First-principles data

Formula	Space group	Theory	Remark	V/N [Å³/atom]
YPtNi intermetallic	P-62m, No. 189	DFT-PBEsol	-	17.0
MgCdHf2Bi2 intermetallic	Cmcm, No. 63	DFT-PBEsol	-	23.9
BaIn2Po4	I422, No. 97	DFT-r2SCAN	-	41.0
Ga2Si2O7	C2/m, No. 12	SevenNet-l3i5 (machine-learned potential)	-	10.7
In2Sn2O7	C2/m	MACE-MPA-0 (machine-learned potential)	-	15.5
barium cadmium copper oxide (BaCdCu4O6)	C2/m, No. 12	DFT-PBEsol	doubtful: it relaxed to a cell whose proportions differ from the given one's by over 8%	13.2
Cu3Ga	Pm-3m	PET-OMAD-S (machine-learned potential)	-	12.0
scandium bismuth sulfide (ScBiS3)	P21/m, No. 11	DFT-HSE06	-	26.1
zirconium tin selenide (ZrSn2Se6)	P-31m, No. 162	rVV10	doubtful: it relaxed to a cell whose proportions differ from the given one's by over 8%	27.0
La2YIn3Se6	C2/m	DFT-HSE06	-	30.8
Al4ZrTi2O12	R-3	DFT-r2SCAN	-	9.8
Ir2Pt intermetallic	Cmcm, No. 63	r²SCAN+rVV10	-	14.4
potassium silver hydride (K3AgH4)	Imm2, No. 44	WC	-	19.1
V2MoRuCN	C2, No. 5	DFT-PBEsol	-	10.8
gallium aluminum phosphide (Ga2AlP3)	I-4m2, No. 119	DFT (LDA)	-	20.1
europium ruthenium arsenide (EuRu2As2)	I4/mmm, No. 139	PET-OMat-S (machine-learned potential)	-	19.1
Cu8GaSiGe	Imm2, No. 44	DFT-r2SCAN	-	12.6
mercury zinc telluride (HgZnTe2)	P3m1, No. 156	Stillinger-Weber (force field)	-	30.9
PdNb2S3Se3	Cm, No. 8	r²SCAN+D3(BJ)	-	20.6
V4Pt5Au	P4/mmm	DFT-PBEsol	-	14.2
Mg4HfZr3Cu3AgIn4	R3m, No. 160	DFT-PBEsol	-	18.9
MoRu3 intermetallic	Cmcm, No. 63	DFT-r2SCAN	-	14.0
MoCr	Pm-3m	DFT-PBEsol	-	13.3
Hg4Se3S	Pm, No. 6	PET-OMat-S+D3(BJ) (machine-learned potential)	-	26.0
Au6Ag5In intermetallic	Immm, No. 71	PET-MAD-S 1.6 (machine-learned potential)	-	17.9
TlNO2	P3121	rSCAN	-	16.2
Ta2Co3Au2 intermetallic	R-3m, No. 166	DFT-PBEsol	-	14.5
HfGe3O8	P2, No. 3	DFT-r2SCAN	-	9.9
cesium tin lead bromide (Cs4Sn3PbBr12)	I4/m, No. 87	DFT-PBEsol	-	38.2
Cd4SiGe3P4As4	P1, No. 1	SevenNet-l3i5 (machine-learned potential)	-	24.4
Cu2I4BrCl	Pm	DFT-PBEsol	-	30.2
U2Co2Al	P4/mbm	PET-OMat-S (machine-learned potential)	-	17.0